Calculated properties

- t-HfO₂:Mg (P42/nmc) with 3.12% Mg on the cation sublattice and 1.56% charge-compensating V_O on the O sublattice, epitaxially strained to the (111) plane of the polar phase at -3% biaxial strain, in its own lowest-energy orientation, single Hf₃₁MgO₆₃ SQS: LDA (remark: not checked against measurements; the tetragonal cell is distorted, and is tetragonal only on average) average ion-clamped dielectric constant ε∞ 4.93